Crystal & Space group & Case & Functional & Result \\
\hline
NiAs$_{2}$S$_{4}$ & P2$_{1}$/c & - & r2SCAN+rVV10 & ρ$_{calc}$ 3.98 g/cm3; cohesive energy per atom 3.46 eV/atom; Fermi-level density of states 0.349 per eV per atom \\
Ti$_{3}$RuO$_{8}$ & Immm & - & r²SCAN & ρ$_{calc}$ 4.91 g/cm3; formation energy ΔE$_{cp}$ relative to the most competing phases 46 meV/atom; cohesive energy per atom 6.34 eV/atom; Fermi-level density of states 0.05 per eV per atom \\
InCrBr7 & P-1 & - & r2SCAN+U+rVV10 & ρ$_{calc}$ 4.53 g/cm3; formation energy ΔE$_{cp}$ relative to the most competing phases 11 meV/atom \\
SiSe3 & P21 & - & r2SCAN+rVV10 & ρ$_{calc}$ 3.71 g/cm3; formation energy ΔE$_{cp}$ relative to the most competing phases 37 meV/atom; cohesive energy per atom 3.57 eV/atom \\
YHfSnN$_{3}$ & Pnma & - & r2SCAN+rVV10 & ρ$_{calc}$ 7.43 g/cm3; formation energy ΔE$_{cp}$ relative to the most competing phases 77 meV/atom; cohesive energy per atom 6.19 eV/atom \\
GaZr$_{2}$MoN$_{5}$ & P-1 & - & r²SCAN & ρ$_{calc}$ 6.37 g/cm3; formation energy ΔE$_{cp}$ relative to the most competing phases 125 meV/atom; cohesive energy per atom 5.97 eV/atom; Fermi-level density of states 0.12 per eV per atom \\
RuSiO$_{5}$ & P2$_{1}$ & - & r2SCAN+rVV10 & ρ$_{calc}$ 4.10 g/cm3; formation energy ΔE$_{cp}$ relative to the most competing phases 80 meV/atom; cohesive energy per atom 5.45 eV/atom; Fermi-level density of states 0.06 per eV per atom \\
ScAg$_{2}$Sn & Cmcm & - & r²SCAN & ρ$_{calc}$ 7.67 g/cm3; formation energy ΔE$_{cp}$ relative to the most competing phases 65 meV/atom; cohesive energy per atom 3.57 eV/atom; Fermi-level density of states 0.46 per eV per atom \\
ZrNiCu$_{2}$ & C2/m & - & r²SCAN & ρ$_{calc}$ 8.39 g/cm3; formation energy ΔE$_{cp}$ relative to the most competing phases 66 meV/atom; cohesive energy per atom 4.74 eV/atom; Fermi-level density of states 0.49 per eV per atom \\
Ca$_{2}$Sc$_{2}$O$_{5}$ & Pbam & - & r²SCAN & ρ$_{calc}$ 3.71 g/cm3; cohesive energy per atom 6.49 eV/atom \\
Li2AgBi & Pnma & - & r2SCAN+D4 & ρ$_{calc}$ 7.12 g/cm3; Fermi-level density of states 0.033 per eV per atom \\
Ni$_{2}$AuF$_{6}$ & P2$_{1}$/c & - & r2SCAN+U & ρ$_{calc}$ 6.33 g/cm3; formation energy ΔE$_{cp}$ relative to the most competing phases 106 meV/atom \\
CuHgO2 & C2/m & - & r2SCAN+U+rVV10 & ρ$_{calc}$ 9.37 g/cm3; formation energy ΔE$_{cp}$ relative to the most competing phases 32 meV/atom \\
MoNi$_{3}$As$_{3}$ & Pbam & - & r2SCAN+rVV10 & ρ$_{calc}$ 8.35 g/cm3; formation energy ΔE$_{cp}$ relative to the most competing phases 39 meV/atom; cohesive energy per atom 4.56 eV/atom; Fermi-level density of states 0.38 per eV per atom \\
Ca$_{2}$Cu$_{2}$S$_{3}$ & P6$_{3}$/mmc & - & r²SCAN & ρ$_{calc}$ 3.82 g/cm3; formation energy ΔE$_{cp}$ relative to the most competing phases 39 meV/atom; cohesive energy per atom 4.43 eV/atom \\
Zn2InN & P1 & - & r²SCAN & ρ$_{calc}$ 6.99 g/cm3; formation energy ΔE$_{cp}$ relative to the most competing phases 38 meV/atom; cohesive energy per atom 2.54 eV/atom; Fermi-level density of states 0.13 per eV per atom \\
Sn2O4Se & P2/m & - & r2SCAN+rVV10 & ρ$_{calc}$ 6.33 g/cm3; formation energy ΔE$_{cp}$ relative to the most competing phases 59 meV/atom; cohesive energy per atom 4.62 eV/atom; Fermi-level density of states 0.05 per eV per atom \\
Fe$_{2}$ScSbS$_{5}$ & P2$_{1}$/m & - & r2SCAN+rVV10 & ρ$_{calc}$ 3.57 g/cm3; formation energy ΔE$_{cp}$ relative to the most competing phases 79 meV/atom; cohesive energy per atom 4.46 eV/atom \\
RhTe3 & Pnnm & - & r²SCAN & ρ$_{calc}$ 7.68 g/cm3; formation energy ΔE$_{cp}$ relative to the most competing phases -1 meV/atom; cohesive energy per atom 3.42 eV/atom; Fermi-level density of states 0.06 per eV per atom \\
Ru$_{3}$Bi$_{5}$ & P-3 & - & r2SCAN+rVV10 & ρ$_{calc}$ 10.15 g/cm3; formation energy ΔE$_{cp}$ relative to the most competing phases 54 meV/atom; cohesive energy per atom 4.05 eV/atom; Fermi-level density of states 0.39 per eV per atom \\
FeZrF6 & P-1 & - & r2SCAN+U & ρ$_{calc}$ 3.50 g/cm3; formation energy ΔE$_{cp}$ relative to the most competing phases 20 meV/atom \\
LaAu2InO4 & P212121 & - & r²SCAN & ρ$_{calc}$ 8.98 g/cm3; formation energy ΔE$_{cp}$ relative to the most competing phases 106 meV/atom; cohesive energy per atom 4.80 eV/atom \\
LaYIn$_{4}$ & Pmma & - & r²SCAN & ρ$_{calc}$ 7.01 g/cm3; formation energy ΔE$_{cp}$ relative to the most competing phases 22 meV/atom; cohesive energy per atom 3.55 eV/atom; Fermi-level density of states 0.57 per eV per atom \\
Na$_{3}$Os$_{2}$Sb$_{5}$ & P1 & - & r²SCAN & ρ$_{calc}$ 7.17 g/cm3; formation energy ΔE$_{cp}$ relative to the most competing phases 285 meV/atom; cohesive energy per atom 3.23 eV/atom; Fermi-level density of states 0.37 per eV per atom \\
Sr4Ti3VN8 & P4mm & - & r²SCAN & ρ$_{calc}$ 4.76 g/cm3; formation energy ΔE$_{cp}$ relative to the most competing phases 31 meV/atom; cohesive energy per atom 5.54 eV/atom \\
CuSiO & C2 & spin-paired calculation & r²SCAN & ρ$_{calc}$ 4.32 g/cm3; cohesive energy per atom 5.27 eV/atom; Fermi-level density of states 0.113 per eV per atom \\
Mn4SiO10 & P-421m & - & r2SCAN+U & ρ$_{calc}$ 5.05 g/cm3; formation energy ΔE$_{cp}$ relative to the most competing phases 33 meV/atom \\
BaGa$_{5}$Si$_{3}$ & P2$_{1}$/m & spin-paired calculation & r²SCAN & ρ$_{calc}$ 4.81 g/cm3; cohesive energy per atom 3.58 eV/atom; Fermi-level density of states 0.179 per eV per atom \\
Co$_{2}$Pd$_{6}$B & Fm-3m & - & r²SCAN & ρ$_{calc}$ 10.19 g/cm3; formation energy ΔE$_{cp}$ relative to the most competing phases 79 meV/atom; cohesive energy per atom 4.55 eV/atom; Fermi-level density of states 0.17 per eV per atom \\
MgZn$_{2}$Ga$_{2}$P$_{4}$ & Cm & spin-paired calculation & r2SCAN+rVV10 & ρ$_{calc}$ 3.93 g/cm3; cohesive energy per atom 3.27 eV/atom \\
NiPd$_{3}$S & R-3c & - & r²SCAN & ρ$_{calc}$ 9.93 g/cm3; formation energy ΔE$_{cp}$ relative to the most competing phases 47 meV/atom; cohesive energy per atom 4.16 eV/atom; Fermi-level density of states 0.77 per eV per atom \\
RbCr$_{2}$OsO$_{6}$ & P6$_{3}$22 & - & r2SCAN+U & ρ$_{calc}$ 5.06 g/cm3; formation energy ΔE$_{cp}$ relative to the most competing phases 17 meV/atom \\